Task: estimate the r2SCAN+rVV10 result for a Si atom (bonded to 3 Cl, and to N of the surface) of intact adsorbed Si2Cl6 on structurally distorted (100)-oriented cubic TaN with a bare surface (surface coverage 0.65 nm⁻²) (remark: the thin slab distorts; the surface is metastable, as it has a lower form; partly dissociated, with a bond stretched by over 18%).
Answer: smallest bonded Si–Cl distance 2.50 Å, max. Si-Cl bond distance 2.52 Å, Si–N bond length to the surface 1.78 Å and height relative to the topmost heavy atom of the surface before adsorption 2.1 Å

Q: What does r2SCAN+rVV10 give for a Si atom (bonded to 4 Cl, and to 2 O of the surface) of intact adsorbed SiCl4 on bare monoclinic HfO2(001) (coverage 0.95 per nm²) (remark: the surface is metastable, as it has a lower form; at best metastable, as a reacted form is lower)?
A: The smallest bonded Si–Cl distance is 2.15 Å, the max. Si-Cl bond distance is 2.34 Å, the shortest Si–O_surf bond distance is 1.79 Å, the length of the longest bond from silicon to surface oxygen is 1.81 Å and the height relative to the topmost heavy atom of the surface before adsorption is 1.2 Å.